At the PBEsol on HSE06 geometries level, interstitial N next to interstitial N in monoclinic HfO2 [P21/c] (charge +1, spin 1/2, about C1 symmetry, nucleus: O with 3 Hf at 2.04 to 2.12 Å, 2.53 Å from the atom with the most spin) (remark: this charge is never the stable one; the sign means little, as η is near 1) shows a ¹⁷O CQ of -0.70 MHz.

At the r²SCAN on HSE06 geometries level, C on Al's site next to interstitial H in α-Al2O3 [R-3c] (charge -1, spin 1/2, about C1 symmetry, nucleus: O with 1 C at 1.40 Å and 3 Al at 1.83 to 2.20 Å, 1.4 Å from the atom with the most spin) (remark: this charge is never the stable one) shows a ¹⁷O CQ of -7.89 MHz and a local spin population from Voronoi analysis of 0.077 electrons.

According to r²SCAN on HSE06 geometries, a vacancy of Si next to interstitial H in alpha-quartz SiO2 [P3221] (charge -2, spin 1/2, about C1 symmetry, nucleus: O with 1 Si at 1.64 Å, with the most spin) has a ¹⁷O CQ of -12.9 MHz and a local spin population from Voronoi analysis of 0.853 electrons.

At the r²SCAN on HSE06 geometries level, an Os-for-Ga substitution (OsGa) in ZnGaInO4 [P2/m] (Ga and Zn ordered in rows, charge +2, spin 1/2, about Cs symmetry, nucleus: O with 1 Ga at 1.93 Å, 2 Zn at 2.05 Å and 1 Os at 2.06 Å, 2.06 Å from the atom with the most spin) shows a ¹⁷O CQ of -2.07 MHz and a local spin population from Voronoi analysis of 0.024 electrons.